First-principles data

crystal & case & theory & remark & result \\
\hline
α-cristobalite SiO$_2$ cut along the (101) plane and hydroxylated to 4.9 Q³ Si–OH groups per nm² & etch step (*O)2ZrF2 + HCl(g) → (*O)ZrClF2···*OH (HCl adding across the Zr-O back bond; once the site has reacted with 1 HF; Zr in place of the reacting Si atom; the site also has a dative bond to *OH), periodic slab with a lateral area of 1.63 nm² & RPBE//r2SCAN+rVV10 & not checked against measurements & E$_{ads}$ = E(surface + reactant) − E(surface) − E(reactant) 0.05 eV; E(product) − E(separated reactants) -0.02 eV; net energy change from non-interacting reactants to product at the preferred site among those tested -0.16 eV \\
dimerized Si(100)-(2×1) with one terminal Si-H bond per dimer atom & etch step (*Si)2SiBr2 + HBr(g) → (*Si)SiBr3 + *SiH (HBr breaking the Si-Si back bond; once the site has reacted with 1 HBr), periodic slab with a lateral area of 1.18 nm² & r2SCAN+rVV10 & not checked against measurements & E$_{ads}$ = E(surface + reactant) − E(surface) − E(reactant) -0.17 eV; E(product) − E(separated reactants) -0.58 eV \\